[PET-MAD-S 1.6 (machine-learned potential)] Y2Se2HI (Pmm2): Hill-averaged shear modulus G_H = 22.46 GPa, E_VRH = 54.30 GPa